- polar orthorhombic (Pca21) ZrO2 with Sc on 12.5% of the cation sites and compensating vacancies on 3.12% of the O sites, clamped to the polar phase's (001) plane at +2% biaxial strain, in its own lowest orientation, one quasi-random Zr28Sc4O62 cell: r2SCAN+rVV10 average QTAIM atomic charge of Sc 2.12 e, average QTAIM atomic charge of Zr 2.68 e, average QTAIM atomic charge of O -1.35 e
- ferroelectric o-phase (Pca21) HfO2 (001) layer between two grounded Ti-terminated TiN (111) contacts, 8 cation planes thick, rock-salt TiN strained to fit the film, abrupt single-domain model, polarization counted from cubic fluorite, with 1/2 O added for each outermost cation at its top interface: LDA on r2SCAN+rVV10 geometries (remark: not checked against measurements) polarisation-induced change in mean electron barrier Δφn (both interfaces, up state minus down state) -0.15 eV, [E(P↑) − E(P↓)]/A -0.06 J m⁻²
- rhombohedral yttrium oxyfluoride (R-3m), Be substitutional on Y: r2SCAN with HSE06 band edges (remark: the carriers may be the host's own; a charge may not be stable; this method missed its lab check) maximum stable charge state 3 e
- Mo (Im-3m), Al-Ti pair (Al on Mo's site and Ti on Mo's site), 108-site supercell, 2.77 Å apart, on lattice sites 2.73 Å apart, sharing no host neighbours: r2SCAN (remark: this method missed its lab check on indium's pairs in Cu and Ag) binding energy Eb (positive values indicate an attractive interaction) -0.227 eV
- the reaction Si2H6* → SiH3SiH2* + H* on Si-terminated tetragonal WSi2(112) precovered with 4.8 CH3 per nm², 1.24 nm² cell: RPBE//rev-vdW-DF2 (remark: the reactant is unbound in this method, so this means little) ETS − EIS, with the adsorbed reactant as initial state 1.42 eV
- chlorinated rutile TiO2(110), with 2.6 terminal Cl and 2.6 bridging Cl per nm², recoil ejection of O from the surface, kick along the outward normal to the O atom, which has 2 O-Ti bonds to the surface and lies 1.26 Å below the highest atom, 1.15 nm² cell at 0 K, one trajectory after a recoil of 8.582 eV: r2SCAN molecular dynamics O kinetic energy perpendicular to the surface at 5.53 fs 6.39 eV, O kinetic energy perpendicular to the surface at 12.59 fs 3.35 eV, O kinetic energy perpendicular to the surface at 22.21 fs 1.80 eV, O kinetic energy perpendicular to the surface at 33.07 fs 0.99 eV, O kinetic energy perpendicular to the surface at 50.27 fs 0.55 eV
- amorphous In-Ga-Zn oxide (In:Ga:Zn = 1:3:6), Zn atom (bonded to 5 O; 3.73 Å from the defect) at an O vacancy holding one H (charge -1; as H on metal; the missing O was bonded to 1 In, 1 Ga and 2 Zn; nearest metals Zn at 1.5 Å, Ga at 1.7 Å, Zn at 2.0 Å, In at 2.6 Å and Ga at 3.5 Å): LAK on r2SCAN geometries (remark: such values missed their lab check; a learned potential made the glass; metals trap two of the electrons, and in HSE06 such forms are almost never as stable as charge +1; the sign means little, as η is near 1) C_Q (e²qQ/h) of ⁶⁷Zn -5.4 MHz
- amorphous In-Ga-Zn oxide (In:Ga:Zn = 1:4:1), O atom (bonded to 2 In and 1 Ga; 3.80 Å from the defect) at interstitial H (charge +1; as a hydroxyl; nearest metals Ga at 2.3 Å, Ga at 2.6 Å, In at 2.7 Å, Zn at 3.0 Å and Ga at 3.2 Å): HSE06 on r2SCAN geometries (remark: such values missed their lab check; a learned potential made the glass) ¹⁷O NMR quadrupolar coupling parameter C_Q 6.06 MHz
- amorphous In-Ga-Zn oxide (In:Ga:Zn = 10:1:1), O atom (bonded to 1 In and 3 Zn; to 2 In and 2 Zn without the defect; 3.12 Å from the defect) at an O vacancy holding one H (charge -1; as H on metal; the missing O was bonded to 4 In; nearest metals In at 2.0 Å, In at 2.4 Å, Zn at 2.6 Å, In at 2.8 Å and In at 2.8 Å): LAK on r2SCAN geometries (remark: such values missed their lab check; a learned potential made the glass; it may ionize in a larger cell; metals trap two of the electrons, and in HSE06 such forms are almost never as stable as charge +1; includes a lasting rearrangement of the glass) ¹⁷O NMR quadrupolar coupling parameter C_Q -0.67 MHz
- reaction Pt(CH3)3(Cp)* + O* → Pt(cyclo[CCHCHCHCH])(CH3)3* + OH* on Pt(111): rev-vdW-DF2 (remark: this method missed its lab check) activation barrier with respect to the separately adsorbed reactants 0.88 eV
- hydroxylated monoclinic HfO2(-111), with 2.3 terminal OH and 2.3 bridging OH per nm², O atom (in C8H10O2Ru; bonded to C) of the adsorbed product of the step Ru(dmbd)(CO)3 → Ru(dmbd)(CO)2* + CO (dmbd = 2,3-dimethylbutadiene), coverage 0.76 per nm²: HSE06 ΔSCF on r2SCAN+rVV10 geometries (remark: not checked against measurements; the product may have lower forms) core-level O 1s binding-energy shift (relative to O bonded to C in gaseous Ru(dmbd)(CO)3) -0.96 eV
- the reaction H2O* → OH* + H* on Ir(100): rev-vdW-DF2 (remark: this method missed its lab check) ETS − EIS, with the adsorbed reactant as initial state 0.70 eV, transition-state energy referenced to the vapor-phase reactant 0.14 eV
- solid In2(C4H7O3)2(Me)4 (C4H7O3 has SMILES COC(=O)C(C)[O-]), molecular crystal, space group P1, 1 formula unit per primitive cell: rev-vdW-DF2 calculated density 1.779 g/cm³, wavenumber of the lowest-lying optical phonon at the Brillouin zone center 40 1/cm
- bilayer of WSiGeN4 (N-Ge-N-W-N-Si-N from the bottom) on WSiGeN4 (N-Si-N-W-N-Ge-N from the bottom) in AbBcBbA CbBaBbC stacking, site letters run upward through the stack, cations lowercase and anions uppercase: LDA (remark: not checked against measurements) VB edge position relative to E_vac on the upper side -5.088 eV, E_CBM − E_vac (top side) -3.541 eV
- α-aluminum oxide (R-3c), Gd substitutional on Al, charge state q = 0: PBEsol (partly with r2SCAN force constants) + T-matrix (remark: not checked against measurements) f_res,min from the phonon scattering phase shifts, sharp or broad resonance 2.8 THz
- SiO2 on Si3N4, N atom (bonded to 1 H at 1.01 Å and 2 Si at 1.70 to 1.74 Å; 5.1 Å from the defect's centre; 2.9 Å into the amorphous Si3N4 from the other interface) at an N vacancy (charge -3; 5.8 Å into the amorphous Si3N4 from the interface) in a stack: PBEsol ΔSCF on HSE06 geometries (remark: atoms' shifts narrowly missed their lab check; one small model of the interface; atoms move off their sites; a lower structure may be missing) N 1s core-level shift (CLS) referenced to the same atom in the defect-free cell -0.65 eV, N 1s initial-state shift referenced to the same atom without the defect -0.58 eV, final-state contribution to the N 1s core-level shift relative to the same atom without the defect -0.07 eV
- luzonite Ga3AlAs4 (P-43m), C interstitial, ordered alloy: r2SCAN with HSE06 band edges (remark: a lower state may be missing) maximum stable charge state 1 e, minimum stable charge q_min -1 e
- hexagonal ruthenium metal (Ru) (P63/mmc), Ti_Ru-O_i pair, 96-atom host supercell: r2SCAN (remark: not checked against measurements; only an order of magnitude, with no vibrational entropy) equilibrium log₁₀[c_pair/(c1 c2)] in dilute solution at 100 °C (c1 and c2 for unpaired atoms, all concentrations per host atom) 14.6, equilibrium log₁₀[c_pair/(c1 c2)] in dilute solution at 400 °C (c1 and c2 for unpaired atoms, all concentrations per host atom) 8.4
- Si–N bond cleavage in Si(NH2)2(OH)-N(SiH3)2 (a silicon nitride cluster model) by OH⁻ with N(CH3)4⁺ in aqueous solution, associative mechanism, 3 additional explicit waters, preformed etchant complex at 1 mol/L: PBE0-D3(BJ)/SMD//B3LYP-D4 (remark: this method missed its lab check; the change with temperature is unreliable; ωB97M-V's Si-N barriers are far below those from measured etch rates) log10 of the Eyring rate constant per bond (s⁻¹) at 80 °C and 1 M preassociated etchant 3.0
- cubic magnesium zinc selenide MgZn3Se4 (P-43m), Fe substitutional on Mg, ordered alloy: HSE06 (remark: less sure for a partly filled d or f shell; the host's gap may be too narrow; this method missed its lab check) E(0/1+) - E_VBM 0.51 eV, E_CBM - E(0/1+) 2.13 eV
- MgCl2(10-14), reaction Mg* + 2 Cl* + 2 PF3(g) → Mg vacancy + MgCl2(PF3)2(g) at a top Mg atom (originally bonded to 5 Cl), 1.56 nm² cell: RPBE//r2SCAN+rVV10 (remark: not checked against measurements) overall reaction energy, normalised to the number of atoms removed 1.86 eV
- bare Ag(111), ordered monolayer of the alcohol C4H10O (R-OH → RO* + ½ H2, R = butyl), 3.97 molecules per nm², 2 per cell: rev-vdW-DF2 (remark: this kind of calculation missed its lab check; such tilts were far too large) average chain tilt angle with respect to the surface normal 48 deg
- amorphous In-Ga-O with In:Ga = 1:1, In atom (bonded to 5 O; 3.74 Å from the defect) at an O vacancy (charge +2; the missing O was bonded to 2 In and 1 Ga; nearest metals In at 2.3 Å, In at 2.4 Å, Ga at 3.3 Å, In at 3.4 Å and In at 3.6 Å): LAK on r2SCAN geometries (remark: such values missed their lab check, which had only other elements; a learned potential made the glass) ¹¹⁵In nuclear quadrupole coupling constant (C_Q) 131 MHz
- aqueous cleavage of the Si-O bond of Si(CH3)(OH)2-OSiH3 (a cluster model of a low-k organosilicate) by H2O2 (keeping its O-O bond), with 3 extra explicit water molecules and 1 M etchant, via an associative route: r2SCAN-D4/SMD//B3LYP-D4 (remark: this method missed its lab check) Gibbs energy of activation at 25 °C taken as the largest increase from the reactants or any preceding minimum 84.6 kJ/mol, log10 of the reaction rate per bond in 1/s from the Eyring equation at 25 °C with 1 M etchant -2.0
- gaseous IrF5, name: iridium pentafluoride: binary-encounter-Bethe (BEB) theory on G0W0 levels//ωB97X-D3(BJ) (remark: not checked against measurements) peak value of the total electron ionisation cross-section Q_ion 10.8 Å², electron energy E_max at peak ionization cross section 114 eV
- aluminum nitride (AlN), H interstitial next to a B substitutional on Al, charge 0, spin 1/2, about Cs symmetry, nucleus: Al with 4 N at 1.89 to 1.96 Å, 3.28 Å from the atom with the most spin: PBEsol on HSE06 geometries (remark: this charge is never the stable one) aluminum-27 nuclear quadrupole coupling eQV_zz/h -3.25 MHz, net unpaired spin inside the atomic Voronoi polyhedron 0.021 electrons
- amorphous In-Ga oxide (In:Ga = 2:1), O atom (bonded to 3 In and 1 Ga; 2.99 Å from the defect) at an O vacancy (charge 0; the missing O was bonded to 4 In; nearest metals In at 1.7 Å, In at 1.9 Å, In at 2.3 Å, In at 2.4 Å and Ga at 3.5 Å): r2SCAN (remark: not checked against measurements; a learned potential made the glass; it may ionize in a larger cell; with the core hole its sign may differ) ΔEB(O 1s, initial state) with respect to the pristine-film O average 0.23 eV, O 1s binding energy shift in the initial-state approximation, relative to the same atom without the defect -0.03 eV
- surface step SiHN(C(CH3)(NCH(CH3)2))(CH(CH3)2)* → H* + SiN(C(CH3)(NCH(CH3)2))(CH(CH3)2)* on Ni/Si-terminated NiSi (010) (cell setting b < a < c): r2SCAN+rVV10//rev-vdW-DF2 (remark: the same calculation in rev-vdW-DF2 missed its lab check) ETS − EIS, with the adsorbed reactant as initial state 0.59 eV
- monolayer MoSe2 with an adsorbed In_6 cluster, most stable isomer not lying flat on the surface: r2SCAN+rVV10 r_min(In-In) within the cluster 2.89 angstrom, shortest adsorbate–Se(surface) distance 2.99 angstrom, net Bader charge of the cluster 0.62 e, net Hirshfeld spin moment of the cluster 0.0 Bohr magnetons, adhesion energy from a single-point free-cluster reference at the supported geometry (positive if bound) 1.63 eV
- β-Ga2O3 (C2/m), N on O's site next to a vacancy of Ga, on the Ga site with 4 O neighbours at a mean 1.84 Å and the O site with 3 Ga neighbours at a mean 1.87 Å, net spin 1 μB at charge -1 and 0 μB at charge -2, in a metastable form at charge -2: r2SCAN (remark: one charge is never the lowest (negative U); a lower electronic state was found; the host also self-traps holes; such energies were too low in their lab check) Eem for hole capture at q = -2 (vertical, if radiative) 1.36 eV
- cleavage of the Si–Ge bond by aqueous HF2⁻ in the SiF3-Ge(SiH3)3 cluster model of SiGe, with 3 extra explicit water molecules and 1 M etchant, via an associative route: PBE0-D3(BJ)/SMD//B3LYP-D4 (remark: this method missed its lab check; the change with temperature is unreliable; the vibrations don't confirm a saddle; ωB97M-V's barriers for Ge and SiGe are far above those from measured etch rates) log10 of the reaction rate per bond in 1/s from the Eyring equation at 80 °C with 1 M etchant 7.0
- amorphous Ga-Zn-O with Ga:Zn = 1:1, Zn atom (bonded to 4 O; 2.55 Å from the defect) at interstitial H (charge +1; as a hydroxyl; nearest metals Zn at 2.3 Å, Zn at 2.3 Å, Ga at 2.4 Å, Zn at 2.5 Å and Ga at 3.0 Å): r2SCAN (remark: not checked against measurements; a learned potential made the glass; without the cell's charged background, about 0.2 eV higher per unit of positive charge; with the core hole its sign may differ) ΔEB(Zn 1s, initial state) with respect to the pristine-film Zn average 0.14 eV, Zn 1s binding energy shift in the initial-state approximation, relative to the same atom without the defect 0.31 eV